First-principles data

## monoclinic PtAgSr2O6 (space group No. 14)
r2SCAN results
states at the Fermi level per eV per atom of its element (Ag 4d): 0.24
states at the Fermi level per eV per atom of its element (Sr 4d): 0.065
states at the Fermi level per eV per atom of its element (Pt 5d): 1.32
states at the Fermi level per eV per atom of its element (O 2p): 0.42

## monoclinic MoAgCl4 (space group No. 15)
HSE06 results
sizes of the largest moments within atomic spheres (Mo): 2.10 μB

## orthorhombic V2NbTi2B6 (space group No. 65)
r2SCAN results
mean interband ε2 from 800 to 2500 nm: 38

## orthorhombic AlPd3Ba3 (space group No. 63)
r2SCAN results
plasma frequency: 2.15 eV
rms Fermi velocity: 2.85 ×10⁵ m/s
resistivity times mean free path: 34.0 ×10⁻¹⁶ Ω m²
lowest plasma frequency: 1.36 eV
highest plasma frequency: 2.95 eV
resistivity times mean free path along best axis: 20.5 ×10⁻¹⁶ Ω m²

## cubic Mg2Pr (space group No. 227)
r2SCAN results
interband ε2 (3 eV): 11
interband ε2 (5 eV): 4.5

## orthorhombic InTi4Hf (space group No. 65)
r2SCAN results
volume: 19 Å³/atom

## monoclinic Sn6SbTe3Se2 (space group No. 12)
r²SCAN+rVV10 results
field gradient Vzz (Sb): -4.27 ×10²¹ V/m²
field gradient's asymmetry (Sb): 0.72
quadrupole coupling size (Sb): 56.1 MHz
highest NQR line (Sb): 15.5 MHz
field gradient Vzz (Se): -1.67 ×10²¹ V/m²
field gradient's asymmetry (Se): 0.52

## orthorhombic MnScGe (space group No. 62)
r2SCAN results
nearest neighbours (Mn–Ge): 2.56 Å
nearest neighbours (Sc–Ge): 2.81 Å